Simulation summary

- fluorinated monoclinic ZrO2(-111), with 18.0 F per nm², etch step *ZrF4 + HF(g) → *ZrF4-F + H (on 1 O) (HF splitting its H-F bond), at a site with one Zr that starts bonded to O at 1.97, O at 1.99, O at 2.24, F at 2.02, F at 2.07, F at 2.16 and F at 2.36 Å, 1.33 nm² cell: r2SCAN+rVV10 (remark: the surface is metastable, as it has a lower form; charges from the smooth valence density) net Bader charge on the atoms originating from the gas at the transition state 0.01 e
- Hf-substitutional Nb in freestanding ML 1T-HfSe2: dielectric-dependent range-separated hybrid r2SCAN (remark: such values missed their lab check) (0/1+) level relative to the valence band maximum 0.74 eV, donor ionization energy (0/1+) 1.31 eV, defect level ε(+1/0) with respect to the vacuum level -5.75 eV, acceptor ionization energy (1-/0) 1.28 eV, (1-/0) level's depth below the conduction band minimum 0.78 eV, defect level ε(0/-1) with respect to the vacuum level -5.21 eV
- ordered Hf0.5Zr0.5O2 (space group Pc), Fe_Hf, polar orthorhombic phase, Hf and Zr in alternate (001) planes, charge 0, spin 3, about C1 symmetry, nucleus: Zr with 7 O at 2.02 to 2.29 Å, 3.69 Å from the atom with the most spin: DFT-HSE06 (remark: hardly checked against measurements for such a metal; a lower, rearranged state exists; the isotropic part is numerically unsure by about 3 MHz; the isotropic part lacks core polarization) a_iso(⁹¹Zr) -1.48 MHz
- amorphous indium-gallium oxide (1:2 In:Ga), In atom (bonded to 6 O; 3.80 Å from the defect) at an O vacancy (charge +2; the missing O was bonded to 1 In and 2 Ga; nearest metals Ga at 1.7 Å, Ga at 1.9 Å, In at 2.2 Å, In at 3.2 Å and Ga at 3.5 Å): HSE06 on r2SCAN geometries (remark: such values missed their lab check, which had only other elements; a learned potential made the glass; the sign means little, as η is near 1) ¹¹⁵In quadrupolar coupling constant C_Q 179 MHz